Simulation summary

DD-PBE0 on HSE06 geometries predicts that Ti on Al's site next to Zr on Al's site in wurtzite AlN (P63mc) (charge -1, spin 1/2, about Cs symmetry, nucleus: N with 2 Al at 1.80 Å, 1 Ti at 2.05 Å and 1 Zr at 2.09 Å, 2.09 Å from the atom with the most spin) (remark: the ground state is unsure) has an isotropic ¹⁴N hyperfine coupling a of -2.19 MHz, an axial ¹⁴N hyperfine coupling b (A∥ = a + 2b) of 1.20 MHz, a quadrupole coupling eQVzz/h of ¹⁴N of -0.99 MHz and a net spin on the atom (in its Voronoi cell) of 0.040 electrons.
HSE06 hybrid DFT gives the point defect $\mathrm{W_{i}}$ in GaN (charge +2, spin 1, about Cs symmetry, nucleus: N with 4 Ga at 1.99 to 2.00 Å and 1 W at 2.54 Å, 2.54 Å from the atom with the most spin) an isotropic ¹⁴N hyperfine coupling a of 13.8 MHz, an axial ¹⁴N hyperfine coupling b (A∥ = a + 2b) of 0.96 MHz, a quadrupole coupling eQVzz/h of ¹⁴N of 0.30 MHz, a field-gradient asymmetry η of 0.24, a net spin on the atom (in its Voronoi cell) of 0.070 electrons and a net s spin on the atom (in its PAW sphere) of 0.009 electrons.